Simulation summary

Task: estimate the DFT-r2SCAN result for Zr substituting for Cu in stannite Cu2CdSiTe4 [I-42m] (1 in 8) (remark: doubtful: the moment doesn't fit the electron count, so bands are partly filled on this k-mesh).
Answer: computed largest energy gap near the Fermi level 0.300 eV and computed energy of the lowest unoccupied state relative to the highest occupied state 0.000 eV

Task: estimate the MACE-MPA-0 (machine-learned potential) result for neutral interstitial O ($\mathrm{O_{i}}$) in orthorhombic LaTaN$_2$O [Pmc2$_1$] (relative to the pure elements, supercell of 40 atoms).
Answer: E$_{form}$ -0.03 eV

Q: What does r2SCAN+rVV10 give for the (001) surface plane of tetragonal Pt$_2$Ni [I4$_1$/amd] (slab thickness = 11.4 Å)?
A: The E$_{surf}$ is 2.78 J/m2.

Task: estimate the DFT-r2SCAN result for the (100) surface of RuNbO4 [P-421m] (9.6 Å film).
Answer: E$_{surf}$ 1.48 J/m2

Q: What does MACE-MPA-0 (machine-learned potential) give for the (101) surface plane of tetragonal NiAu [P4/nmm] (slab thickness = 10.4 Å)?
A: The E$_{surf}$ is 1.27 J/m2.

Q: What does DFT-PBEsol give for a (11$\bar{2}$0) thin film of LiSn$_3$BiTe$_5$ (~9 Å thick, indexed on the ordered crystal's axes, outermost Sn replaced by Pb)?
A: The ionisation energy is 4.38 eV.

Task: estimate the DFT-r2SCAN result for the (11$\bar{2}$0) surface plane of rhombohedral RbCrSe$_2$ [R3m] (slab thickness = 3.8 Å).
Answer: mean distance to the closest neighbouring atom 2.694 Å, film thickness (nucleus to nucleus) 2.902 Å and minimum distance between any two atoms 2.427 Å

Task: estimate the r2SCAN+D3(BJ) result for Co substituting for In (site 2 of 2) in epsilon-InSe [P-6m2] (1 in 16).
Answer: cell length a 4.023 Å, cell parameter along the c axis 16.54 Å, average of the 4 shortest interatomic distances from the doping site 2.447 Å and change in average atomic volume -1.997 %

Q: What does DFT-PBEsol give for tetragonal Ta$_2$WO$_6$ [P4$_2$/mnm]?
A: The elastic constant C$_{33}$ is 442.6 GPa, the elastic constant C$_{44}$ is 115.0 GPa and the Poisson's ratio (Voigt–Reuss–Hill average) is 0.315.

Task: estimate the PET-OMat-S+D3(BJ) (machine-learned potential) result for KInSbH [R3m].
Answer: formation energy per atom -0.25 eV/atom

Q: What does DFT-HSE06 give for the (100) surface plane of monoclinic KGdPdO$_3$ [C2/m] (slab thickness = 18.8 Å)?
A: The net magnetic moment μ is 1.17 μ_B/atom.

Task: estimate the DFT-PBEsol result for orthorhombic dilithium manganese silicate [Pmn2$_1$].
Answer: maximum local spin moment 4.083 μ_B